Simulation summary

HfSi (Pnma, #62), Hf-site vacancy by PBEsol + transition-state theory with r2SCAN vibrations (remark: the same calculation in r2SCAN missed its lab check on diffusion in compounds) -> log10 Dd ∥ b (defect diffusivity in cm²/s, T = 300 °C) -31.3